Simulation summary

tetragonal TiIr2Au (space group P4/mmm, No. 123), lattice parameters set to TiIr2Cu values by GGA-PBEsol -> room-temperature resistivity 11.9 μΩ·cm
hexagonal Ti2SbP (space group P63/mmc, No. 194), lattice parameters set to Zr2SbP values by r2SCAN meta-GGA (remark: doubtful) -> room-temperature resistivity 68.9 μΩ·cm
orthorhombic CuAsS (space group Pmn21, No. 31) by r2SCAN meta-GGA -> room-temperature resistivity 35.2 μΩ·cm
tetragonal AlAgCu2 (space group P4mm, No. 99) by r2SCAN meta-GGA -> room-temperature resistivity 5.4 μΩ·cm
AgInSn (space group Ima2) by GGA-PBEsol -> room-temperature resistivity 15.7 μΩ·cm
orthorhombic RuAu3 (space group Cmmm, No. 65), lattice parameters set to RuRh3 values by r2SCAN meta-GGA -> room-temperature resistivity 9.7 μΩ·cm
trigonal Mg2Pd3Sb (space group P-3m1, No. 164) by r2SCAN meta-GGA -> room-temperature resistivity 17.4 μΩ·cm
tetragonal SrCa3Zn2 (space group P4/mmm, No. 123) by GGA-PBEsol -> room-temperature resistivity 27.8 μΩ·cm